We ran HSE06 on a neutral vacant Sb site in trigonal K2Pb2AsSb in P3m1, no. 156 (24-atom supercell) (remark: doubtful: the moment doesn't fit the electron count, so bands are partly filled on this k-mesh) and found that its total spin magnetic moment of the cell is 0.502 μB and its maximum site-projected spin moment is 0.040 μB.

We ran HSEsol on a Se atom occupying a P lattice site in tetragonal UPTe in I4/mmm, no. 139 (substituted fraction x = 1/10) and found that its total spin magnetic moment of the cell is 20.42 μB and its maximum site-projected spin moment is 1.957 μB.